Calculated properties

Compound  System  Theory  Remark  Ga 2p XPS binding energy shift from the pristine host (initial-state approximation, one atom 1.1 Å away from the defect center) [eV]  Ga 2p XPS binding energy shift from the pristine host (initial-state approximation, one atom 2.2 Å away from the defect center) [eV]  Ga 2p XPS binding energy shift from the pristine host (initial-state approximation, one atom 2.5 Å away from the defect center) [eV]  Ga 2p XPS binding energy shift from the pristine host (initial-state approximation, one atom 3.3 Å away from the defect center) [eV]  Ga 2p XPS binding energy shift from the pristine host (initial-state approximation, one atom 3.4 Å away from the defect center) [eV]
monoclinic Ga2O3  S_{O}–V_{O} center, charge 0, on the O site with 3 Ga at 1.84 to 1.94 Å  DFT (r2SCAN)  such values missed their lab check, which had only other elements  0.41  0.22  0.08  0.53  0.12